tetragonal Tb<sub>2</sub>MgPd<sub>2</sub> (P4/mbm), species: H2 O2 by r2SCAN -> exothermicity of the H<sub>2</sub> uptake reaction 1.74 eV per molecule, first-step H<sub>2</sub> uptake by mass 0.36 %, exothermicity of the O<sub>2</sub> uptake reaction 12.01 eV per molecule, first-step O<sub>2</sub> uptake by mass 4.3 %
monoclinic NaLa<sub>2</sub>RuO<sub>6</sub> (P2<sub>1</sub>/c), species: H2 by r2SCAN -> exothermicity of the H<sub>2</sub> uptake reaction 1.43 eV per molecule, first-step H<sub>2</sub> uptake by mass 1.01 %